## Sn$_4$TiS$_4$Se$_6$ [P3m1], external pressure of 4 GPa
HSE06+D3(BJ) results
calculated band gap: 0.5 eV

## ordered Mg$_{0.5}$Zn$_{0.5}$O [P4/nmm], (001) biaxial strain, ε$_∥$ = -3%, ε$_⊥$ = 0
DFT (r2SCAN) results
mean distance to the nearest neighbour: 2.057 Å
shortest distance from Zn to its first shell of neighbours: 2.057 Å
longest distance from Zn to its first shell of neighbours: 2.162 Å

## ordered GaTe$_{0.5}$S$_{0.5}$ [R3m], external pressure of 4 GPa
MN12-SX results
calculated smallest direct gap: 1.314 eV

## TiAu$_2$ [I4/mmm], (100)-plane biaxial strain: +2.4%
hybrid DFT (HSE06) results
density of states within about 0.2 eV of the Fermi level: 0.307 states/eV per atom
spin polarisation near the Fermi level: 33.49 %
largest spin moment on one atom: 0.712 μB
energy relative to the unstrained cell: 3.727 meV/atom
mean in-plane stress, positive in tension: 1.936 GPa

## BaVPO$_6$ [P312], lattice parameters set to BaVAsO$_6$ values
DFT (PBEsol) results
remark: without LO-TO splitting
highest zone-center phonon: 736 cm-1

## Li$_4$CdN$_2$ [R$\bar{3}$m]
DFT (PBEsol) results
volume: 11 Å³/atom

## ordered Sr$_{0.5}$Ca$_{0.5}$PbTe$_{0.5}$Se$_{0.5}$S [Pm]
DFT (r2SCAN) results
electron effective mass: 0.28 m_e

## Cs$_2$RbGaF$_6$ [R$\bar{3}$]
DFT (r2SCAN) results
remark: doubtful; without LO-TO splitting
highest zone-center phonon: 532 cm-1